Simulation summary

## FeTiH₂ (space group Pmma)
PBE results
E_f: -0.25 eV/atom